DFT results

| Crystal | Case | Functional | Remark | Result |
|---|---|---|---|---|
| uncovered amorphous HfO2 surface | etch step NF3(g) → 2 F (each on 1 Hf) + NF (on 1 O) (NF3 breaking its N-F bond), simulation cell with a 1.19 nm² cross-section parallel to the surface | r2SCAN+rVV10 | one patch of a glass that a learned potential made | ΔZPE of activation from the adsorbed state -0.04 eV; zero-point correction to the apparent activation barrier, measured from the separated reactants 0.00 eV; ZPE contribution to the adsorption energy of the unreacted adsorbed state 0.04 eV; zero-point energy correction to the reaction energy, from separated reactants to product 0.01 eV |
| H-terminated Ge(111) | reaction AsH3(g) + H* → AsH2* + H2(g) (exchange with a surface group; the two bonds swap partners) at a surface Ge atom, cell cross-section 1.25 nm² parallel to the surface | r2SCAN+rVV10 | - | zero-point vibrational energy (ZPVE) correction to the barrier height, measured from the adsorbed state -0.06 eV; ΔZPE of the transition state relative to the separated reactants -0.03 eV; change in the pre-reaction adsorption energy on including ZPE 0.03 eV; zero-point vibrational contribution to the energy of reaction, from isolated reactants to isolated products -0.09 eV |
| clean Si(001)-(2×1) surface with one P substituted just below the reaction site | reaction AsH3(g) → AsH2* + H* (dissociative adsorption) at the two atoms of one dimer (bare Si and bare Si), cell cross-section 2.36 nm² parallel to the surface | r2SCAN+rVV10 | the adsorbed state is at another site | zero-point vibrational energy (ZPVE) correction to the barrier height, measured from the adsorbed state -0.07 eV; change in the pre-reaction adsorption energy on including ZPE 0.07 eV |
| α-cristobalite SiO2(101) surface with a single-silanol density of 4.9 nm⁻² | reaction O-SiH3* + H2O2 → O-SiH2(OOH)* + H2 (co-reactant's ligand exchange; following O-H* + SiH3(NiPr2) → O-SiH3* + HNiPr2; the grafted Si is bonded to one O of the surface), cell cross-section 1.63 nm² parallel to the surface | r2SCAN+rVV10 | - | zero-point vibrational energy (ZPVE) correction to the barrier height, measured from the adsorbed state -0.11 eV; ΔZPE of the transition state relative to the separated reactants -0.03 eV; change in the pre-reaction adsorption energy on including ZPE 0.08 eV; zero-point vibrational contribution to the energy of reaction, from isolated reactants to isolated products -0.15 eV |
| H-covered Si(001)-2×1, strained by +3.0% in its plane | reaction H* + H* → H2(g) (recombinative desorption) with one atom from each of two neighbouring top atoms that aren't dimerised (SiH-H and SiH-H), cell cross-section 2.51 nm² parallel to the surface | r2SCAN+rVV10 | - | zero-point correction to the activation barrier -0.16 eV; change in the reaction energy on including ZPE, with the products fully separated -0.14 eV |
| β-Si3N4(0001) with 6.0 NH2 and 6.0 NH per nm² | etch step (*N)2(*NH)Si(NH2) + HI(g) → (*N)2(*NH)SiI + NH3(g) (HI replacing NH2), 1.50 nm² cell | r2SCAN+rVV10 | the saddle covers only a later part of the step; the saddle may be that of another motion | ZPE correction to E_a, referenced to the start of the path -0.04 eV; zero-point correction to the apparent activation barrier, measured from the separated reactants 0.15 eV |
| Cl-terminated Si0.5Ge0.5(100)-(2×1) with one Cl per dimer atom | etch step (*Ge)SiCl3 + *Ge-Cl → *Ge-*Ge + SiCl4(g), where the two that stay were already bonded before the step (SiCl4 leaving, with a neighbour's Cl; once the site has reacted with 2 HCl), Si center with bond distances of 2.03, 2.03 and 2.04 Å to Cl and 2.43 Å to Ge before reaction, 2.43 Å bond cleaved, 1.22 nm² simulation cell | r2SCAN+rVV10 | includes the strain of a crowded layer; one random arrangement of the alloy | zero-point correction to the activation barrier -0.02 eV |
| clean TiO2-terminated (001) surface of tetragonal SrTiO3 | etch step NF3(g) → F (on 1 Ti) + NF2 (on 1 Ti), where the NF2 is held only through its F, with no bond from its N to the surface (NF3 breaking its N-F bond), simulation cell with a 1.21 nm² cross-section parallel to the surface | r2SCAN+rVV10 | - | ΔZPE of activation from the adsorbed state -0.07 eV; zero-point correction to the apparent activation barrier, measured from the separated reactants -0.03 eV; ZPE contribution to the adsorption energy of the unreacted adsorbed state 0.04 eV |